{"compound": "non-crystalline In-Zn oxide of metal composition In:Zn = 1:2", "system": "Zn atom (bonded to 4 O; 2.49 Å from the defect) at an O vacancy with one H 4.2 Å away (charge -1; as H on metal; the missing O was bonded to 2 In and 2 Zn; the metals nearest to the vacant site are In at 1.6 Å, Zn at 2.0 Å, Zn at 2.5 Å, In at 3.1 Å and Zn at 3.3 Å)", "method": "HSE06 on r²SCAN geometries", "remark": "such values missed their lab check; a learned potential made the glass; it may ionize in a larger cell; metals trap two of the electrons, and in HSE06 such forms are almost never as stable as charge +1", "⁶⁷Zn quadrupole coupling C_Q (eQV_zz/h) [MHz]": 21.0}
{"compound": "non-crystalline Ga-Zn oxide of metal composition Ga:Zn = 1:5", "system": "Zn atom (bonded to 4 O at 1.94 to 2.07 Å), defect-free, melt-quenched sample 6", "method": "LAK on r²SCAN geometries", "remark": "such values missed their lab check; a learned potential made the glass; the sign means little, as η is near 1", "⁶⁷Zn quadrupole coupling C_Q (eQV_zz/h) [MHz]": -16.2}